Calculated properties

the aqueous conversion of [Co(C8H4O4)(H2O)5] (octahedral, quartet, ligand bound by 1 carboxyl O) to [Co(C8H4O4)(H2O)4] (octahedral, quartet, ligand bound by 2 carboxyl O) (balanced by liquid water; ligand, in any protonation state: phthalate) was studied in r2SCAN-D4/SMD//B3LYP-D4 with no outer waters (remark: not checked against measurements), where its standard-state Gibbs free energy change (25 °C) equals 10.0 kJ mol⁻¹.
Within r2SCAN-D4/SMD//B3LYP-D4 with no outer waters, the aqueous conversion of [Ba(HO2)(H2O)8]⁺ (capped square antiprismatic, singlet, ligand bound by 1 OH, protonated at coordinated O) to [Ba(H2O2)(OH)(H2O)7]⁺ (capped square antiprismatic, singlet, ligand bound by 1 OH, protonated at O and coordinated O) (balanced by liquid water; ligand, in any protonation state: peroxide) (remark: not checked against measurements) is found to have a standard-state Gibbs free energy change (25 °C) of 1.1 kJ mol⁻¹.
the aqueous conversion of [Ca(C3H3O4)(H2O)6]⁺ (dodecahedral, singlet, ligand bound by 2 carboxyl O, protonated at carboxyl O) to [Ca(C3H3O4)(H2O)7]⁺ (dodecahedral, singlet, ligand bound by 1 carboxyl O, protonated at carboxyl O) (balanced by liquid water; ligand, in any protonation state: malonate) was studied in r2SCAN-D4/SMD//B3LYP-D4 with no outer waters (remark: not checked against measurements), where its standard-state Gibbs free energy change (25 °C) equals 28.4 kJ mol⁻¹.
the aqueous conversion of [WO(C2H4NO2)(OH)2(H2O)] (distorted octahedral, doublet, ligand bound by 1 amine N and 1 carboxyl O) to [WO(C2H4NO2)(OH)2] (square pyramidal, doublet, ligand bound by 1 amine N and 1 carboxyl O) (balanced by liquid water; ligand, in any protonation state: glycinate) was studied in PBE0-D3(BJ)/SMD//B3LYP-D4 with no outer waters (remark: not checked against measurements), where its standard-state Gibbs free energy change (25 °C) equals -9.1 kJ mol⁻¹.
Within ωB97M-V/SMD//B3LYP-D4 with no outer waters, the aqueous conversion of [Fe(C2H4NO2)(OH)(H2O)3] (octahedral, quintet, ligand bound by 1 amine N and 1 carboxyl O) to [Fe(C2H4NO2)(OH)(H2O)2] (trigonal bipyramidal, quintet, ligand bound by 1 amine N and 1 carboxyl O) (balanced by liquid water; ligand, in any protonation state: glycinate) (remark: not checked against measurements) is found to have a standard-state Gibbs free energy change (25 °C) of -2.2 kJ mol⁻¹.
Within LC-ωPBE-D3(BJ)/SMD//B3LYP-D4 with no outer waters, the aqueous conversion of [Ru(C2H6NO)(C2H7NO)(H2O)2]²⁺ (octahedral, doublet, ligand bound by 1 alcohol O, 1 alcohol OH and 2 amine N, protonated at coordinated alcohol O) to [Ru(C2H6NO)(C2H7NO)(H2O)3]²⁺ (octahedral, doublet, ligand bound by 1 alcohol O and 2 amine N, protonated at alcohol O) (balanced by liquid water; ligand, in any protonation state: ethanolamine) (remark: not checked against measurements) is found to have a standard-state Gibbs free energy change (25 °C) of 30.3 kJ mol⁻¹.
the aqueous conversion of [Y(C3H2O4)2(H2O)5]⁻ (square antiprismatic, singlet, ligand bound by 3 carboxyl O) to [Y(C3H2O4)2(H2O)6]⁻ (dodecahedral, singlet, ligand bound by 2 carboxyl O) (balanced by liquid water; ligand, in any protonation state: malonate) was studied in ωB97M-V/SMD//B3LYP-D4 with 12 explicit outer waters and a learned potential's vibrations (remark: not checked against measurements; unsure by about 10 kJ/mol), where its standard-state Gibbs free energy change (25 °C) equals 10.0 kJ mol⁻¹.
Within LC-ωPBE-D3(BJ)/SMD//B3LYP-D4 with no outer waters, the aqueous conversion of [TiO(C3H3O4)(H2O)3]⁺ (distorted octahedral, singlet, ligand bound by 2 carboxyl O, protonated at carboxyl O) to [Ti(C3H2O4)(OH)(H2O)3]⁺ (octahedral, singlet, ligand bound by 2 carboxyl O) (balanced by liquid water; ligand, in any protonation state: malonate) (remark: not checked against measurements) is found to have a standard-state Gibbs free energy change (25 °C) of 12.5 kJ mol⁻¹.